r2SCAN with HSE06 band edges gives Ni at an interstitial site (Ni_i) in CuAu-I GaAlAs2 (alloy with an ordered atomic arrangement) (remark: a lower state may be missing; less sure for a partly filled d or f shell) an E(+1/0) - E_VBM of 0.43 eV and an E_CBM - E(+1/0) of 1.41 eV.

r2SCAN meta-GGA gives an O substitutional on N complexed with H at an interstitial site (O_N–H_i) in β-trisilicon tetranitride (P6_3/m) (3-coordinate N site, mean N–Si bond length 1.74 Å, spin-only moments 1 μB (charge -1) and 0 μB (charge -2), charge -1 in a higher-lying local minimum) (remark: one charge is never the lowest (negative U); it has rearranged away from the named sites; the pair isn't bound at some charges; this method missed its lab check) an E(-1/-2) - E_VBM of 3.38 eV and an E_CBM - E(-1/-2) of 1.60 eV.

HISS gives a vacancy of Zn next to interstitial H in wurtzite ZnO (P63mc) (net spin 2 μB at charge +1 and 1 μB at charge 0) (remark: this method missed its lab check) an E(+1/0) - E_VBM of 0.76 eV and an E_CBM - E(+1/0) of 2.70 eV.

r2SCAN+rVV10 + SOC gives an adatom of Cr on free-standing monolayer 1T-PtSe2 (remark: the same atoms are lower as another defect; such values missed their lab check) an E(+1/0) - E_VBM of 0.51 eV, an E_CBM - E(+1/0) of 0.89 eV, a (+1/0) charge transition level relative to the vacuum level of -5.25 eV, an E(0/-1) - E_VBM of 1.20 eV, an E_CBM - E(0/-1) of 0.20 eV and a (0/-1) charge transition level relative to the vacuum level of -4.55 eV.